First-principles data

Task: estimate the HSE06 on r2SCAN+rVV10 geometries result for Mg/F co-substituted TiO2 (α-PbO2 type, 8 f.u., 1 Mg replacing Ti and 2 F replacing O) (lowest arrangement found, stress-free) (remark: the same calculation in r2SCAN+rVV10 missed its lab check; these methods wrongly put other TiO2 phases below rutile; the α-PbO2-type cell's phonons weren't tested).
Answer: energy relative to the rutile phase 20.4 meV per formula unit

Q: What does HSE06 on r2SCAN+rVV10 geometries give for TiO2 (anatase, 12 f.u.) with Ti partially replaced by 2 Mg and 4 Ta (lowest arrangement found, stress-free) (remark: the same calculation in r2SCAN+rVV10 missed its lab check; these methods wrongly put other TiO2 phases below rutile)?
A: The energy relative to the rutile phase is -69.6 meV per formula unit.

Task: estimate the DFT-PBEsol result for α-PbO2-type TiO2 with 4 Al for Ti and 2 O vacancies in 12 formula units (one quasi-random cell, stress-free) (remark: the same calculation in r2SCAN+rVV10 missed its lab check; the α-PbO2-type cell is partly reconstructed; these methods wrongly put other TiO2 phases below rutile; the α-PbO2-type cell's phonons weren't tested).
Answer: energy relative to the rutile phase -39.8 meV per formula unit

Task: estimate the r2SCAN+rVV10 result for Sr-substituted anatase TiO2 with 1 Sr on the Ti sublattice and 1 vacancy on the O sublattice per 8 f.u. (lowest arrangement found, stress-free) (remark: this method missed its lab check; the anatase cell is probably only metastable; the anatase cell is partly reconstructed; these methods wrongly put other TiO2 phases below rutile).
Answer: energy relative to the rutile phase -90.8 meV per formula unit

Q: What does DFT (LDA) give for an α-PbO2-type TiO2 supercell of 8 formula units with 3 Ti replaced by Ga and another 3 by Ta (one quasi-random cell, stress-free) (remark: the same calculation in r2SCAN+rVV10 missed its lab check; these methods wrongly put other TiO2 phases below rutile; the α-PbO2-type cell's phonons weren't tested)?
A: The energy relative to the rutile phase is -20.2 meV per formula unit.

Q: What does HSE06 on r2SCAN+rVV10 geometries give for Dy-substituted anatase TiO2 with 2 Dy on the Ti sublattice and 1 vacancy on the O sublattice per 16 f.u. (lowest arrangement found, stress-free) (remark: the same calculation in r2SCAN+rVV10 missed its lab check; the rutile cell is partly reconstructed; the rutile cell can't hold a distortion that may lower it; the anatase cell is probably only metastable; these methods wrongly put other TiO2 phases below rutile)?
A: The energy relative to the rutile phase is -80.1 meV per formula unit.

Task: estimate the DFT-PBEsol result for anatase (TiO2)_8 containing 1 substitutional Sn at Ti positions (stress-free) (remark: the same calculation in r2SCAN+rVV10 missed its lab check; these methods wrongly put other TiO2 phases below rutile).
Answer: energy relative to the rutile phase -33.6 meV per formula unit

Task: estimate the HSE06 on r2SCAN+rVV10 geometries result for the α-PbO2-type polymorph of TiO2 with 1 substitutional C (Ti site) per 8 TiO2 units (stress-free) (remark: the same calculation in r2SCAN+rVV10 missed its lab check; these methods wrongly put other TiO2 phases below rutile; the α-PbO2-type cell's phonons weren't tested).
Answer: energy relative to the rutile phase 43.9 meV per formula unit

Q: What does DFT (LDA) give for brookite TiO2 with 1 Hf for Ti in 16 formula units (stress-free) (remark: the same calculation in r2SCAN+rVV10 missed its lab check; these methods wrongly put other TiO2 phases below rutile; the brookite cell's phonons weren't tested)?
A: The energy relative to the rutile phase is -33.0 meV per formula unit.

Task: estimate the HSE06 on r2SCAN+rVV10 geometries result for brookite TiO2 with 2 Al for Ti and 2 Ta for Ti in 8 formula units (lowest arrangement found, stress-free) (remark: the same calculation in r2SCAN+rVV10 missed its lab check; these methods wrongly put other TiO2 phases below rutile; the brookite cell's phonons weren't tested).
Answer: energy relative to the rutile phase -41.1 meV per formula unit

Task: estimate the HSE06 on r2SCAN+rVV10 geometries result for TiO2 (anatase, 8 f.u.) with Ti partially replaced by 4 Al and 4 Ta (lowest arrangement found, stress-free) (remark: the same calculation in r2SCAN+rVV10 missed its lab check; these methods wrongly put other TiO2 phases below rutile).
Answer: energy relative to the rutile phase -32.1 meV per formula unit

Q: What does DFT-PBEsol give for TiO2 (anatase, 8 f.u.) with Ti partially replaced by 2 In and 1 Mo (lowest arrangement found, stress-free) (remark: the same calculation in r2SCAN+rVV10 missed its lab check; these methods wrongly put other TiO2 phases below rutile)?
A: The energy relative to the rutile phase is 10.0 meV per formula unit.

Task: estimate the DFT-PBEsol result for TiO2 (anatase, 8 f.u.) with Ti partially replaced by 1 In and 1 V (lowest arrangement found, stress-free) (remark: the same calculation in r2SCAN+rVV10 missed its lab check; these methods wrongly put other TiO2 phases below rutile).
Answer: energy relative to the rutile phase -26.2 meV per formula unit

Q: What does r2SCAN+rVV10 give for anatase TiO2 co-doped with 1 Sc substituting for Ti and 1 interstitial H per 8 formula units (lowest arrangement found, stress-free) (remark: this method missed its lab check; these methods wrongly put other TiO2 phases below rutile)?
A: The energy relative to the rutile phase is 23.3 meV per formula unit.

Task: estimate the r2SCAN+rVV10 result for TiO2 (anatase, 16 f.u.) with Ti partially replaced by 1 Ga and 1 Ta (lowest arrangement found, stress-free) (remark: this method missed its lab check; these methods wrongly put other TiO2 phases below rutile).
Answer: energy relative to the rutile phase 14.9 meV per formula unit

Task: estimate the HSE06 on r2SCAN+rVV10 geometries result for α-PbO2-type TiO2 with 2 Ga for Ti and 2 Ta for Ti in 8 formula units (lowest arrangement found, stress-free) (remark: the same calculation in r2SCAN+rVV10 missed its lab check; these methods wrongly put other TiO2 phases below rutile; the α-PbO2-type cell's phonons weren't tested).
Answer: energy relative to the rutile phase -32.2 meV per formula unit

Q: What does r2SCAN+rVV10 give for TiO2 (anatase, 8 f.u.) with Ti partially replaced by 2 Al and 2 Sb (lowest arrangement found, stress-free) (remark: this method missed its lab check; these methods wrongly put other TiO2 phases below rutile)?
A: The energy relative to the rutile phase is 143.3 meV per formula unit.

Q: What does HSE06 on r2SCAN+rVV10 geometries give for defective TiO2 (structure type α-PbO2) with 1 O missing and 1 Ti substituted by Be in 16 f.u. (lowest arrangement found, stress-free) (remark: the same calculation in r2SCAN+rVV10 missed its lab check; the rutile cell is partly reconstructed; the rutile cell can't hold a distortion that may lower it; the α-PbO2-type cell is partly reconstructed; these methods wrongly put other TiO2 phases below rutile; the α-PbO2-type cell's phonons weren't tested)?
A: The energy relative to the rutile phase is 31.7 meV per formula unit.

Task: estimate the DFT-PBEsol result for anatase (TiO2)_8 containing 3 substitutional Ge at Ti positions (one quasi-random cell, stress-free) (remark: the same calculation in r2SCAN+rVV10 missed its lab check; these methods wrongly put other TiO2 phases below rutile).
Answer: energy relative to the rutile phase 16.8 meV per formula unit

Q: What does DFT-PBEsol give for indium- and fluorine-doped TiO2 anatase (2 In in place of titanium and 2 F in place of oxygen in 8 formula units) (lowest arrangement found, stress-free) (remark: the same calculation in r2SCAN+rVV10 missed its lab check; these methods wrongly put other TiO2 phases below rutile)?
A: The energy relative to the rutile phase is -3.8 meV per formula unit.

Q: What does DFT (LDA) give for anatase TiO2 with 1 Y for Ti and 1 V for Ti in 8 formula units (lowest arrangement found, stress-free) (remark: the same calculation in r2SCAN+rVV10 missed its lab check; functionals give different forms of the rutile cell; these methods wrongly put other TiO2 phases below rutile)?
A: The energy relative to the rutile phase is -42.5 meV per formula unit.

Task: estimate the DFT-PBEsol result for α-PbO2-type TiO2 with 3 Te for Ti in 8 formula units (one quasi-random cell, stress-free) (remark: the same calculation in r2SCAN+rVV10 missed its lab check; the α-PbO2-type cell is partly reconstructed; these methods wrongly put other TiO2 phases below rutile; the α-PbO2-type cell's phonons weren't tested).
Answer: energy relative to the rutile phase -13.6 meV per formula unit

Task: estimate the DFT-PBEsol result for brookite TiO2 with 5 Hf for Ti in 8 formula units (one quasi-random cell, stress-free) (remark: the same calculation in r2SCAN+rVV10 missed its lab check; these methods wrongly put other TiO2 phases below rutile; the brookite cell's phonons weren't tested).
Answer: energy relative to the rutile phase -28.2 meV per formula unit

Task: estimate the r2SCAN+rVV10 result for brookite TiO2 with 4 In for Ti and 2 O vacancies in 8 formula units (lowest arrangement found, stress-free) (remark: this method missed its lab check; the rutile cell is probably only metastable; the brookite cell is probably only metastable; the brookite cell is partly reconstructed; these methods wrongly put other TiO2 phases below rutile; the brookite cell's phonons weren't tested).
Answer: energy relative to the rutile phase -162.8 meV per formula unit